{"formula": "Si8CGe7", "sg": "Amm2", "case": "+2% uniaxial strain along [100]", "xc": "PBE", "density of states within about 0.4 eV of the Fermi level [states/eV per atom]": 0.068}
{"formula": "AlB5N3P3", "sg": "Amm2", "xc": "PBE", "remark": "doubtful", "density of states within about 0.4 eV of the Fermi level [states/eV per atom]": 0.135}